DFT results

r2SCAN+D4 run on Ge2Sb2Te3Se2 [P-3m1] finished: formation enthalpy = -0.11 eV atom⁻¹
r²SCAN run on Fe2MnLi2O5 [P1] finished: FM stabilisation energy against the most favourable competing order = -395 meV per magnetic atom
r2SCAN+U run on Cr2BeO4 [Fd-3m] finished: formation enthalpy = -2.52 eV atom⁻¹
GGA-PBE run on VRhO4 [Cmmm] finished: mean atomic volume = 10.3 Å3/atom
r²SCAN run on ZnPtScLu [P4/nmm] finished: bulk modulus K = 110 GPa
r²SCAN run on U2CN [R-3m] finished: mean atomic volume = 15.2 Å3/atom
GGA-PBE run on Rh4MgSbAs2 [P4/mmm] finished: formation enthalpy = -0.44 eV atom⁻¹
r2SCAN+U run on FeRb2O3 [C2/c] finished: theoretical bandgap = 1.02 eV
r²SCAN run on RbCrSe2O8 [P-3] finished: theoretical minimum direct energy gap = 2.89 eV
the Bethe-Salpeter equation (on r2SCAN's bands) run on VLi3O4 [I-42m], gap: G0W0 finished: BSE binding energy of the lowest singlet exciton = 2.821 eV, energy separation from S_1 to the first bright excitonic state = 317 meV, total oscillator strength per unit volume of the lowest-energy bright exciton = 0.70 per nm³, f_osc (first bright exciton, optimal polarization) = 1.0 per nm³, singlet–triplet exchange splitting of the lowest exciton = 359.5 meV
r²SCAN run on In3LiAs2Se2 [P-4m2] finished: theoretical bandgap = 0.77 eV
r²SCAN run on Cu6NbVSe8 [P-42m] finished: formation enthalpy = -0.59 eV atom⁻¹